Calculated properties

According to harmonic transition-state theory on r2SCAN+rVV10//rev-vdW-DF2, decomposition of adsorbed SiH<sub>2</sub>CH<sub>3</sub> to adsorbed CH<sub>3</sub> and adsorbed SiH<sub>2</sub> on the Ni(111) surface (remark: the same calculation in rev-vdW-DF2 missed its lab check on barriers) has a log10 of the rate constant of the forward reaction in s⁻¹ at 200 °C of 1.1, a log10 of the rate constant of the forward reaction in s⁻¹ at 300 °C of 3.1, a log10 of the rate constant of the forward reaction in s⁻¹ at 400 °C of 4.4 and a log10 of the reverse rate constant in s⁻¹ at 300 °C, per site at unit coverages of 7.4.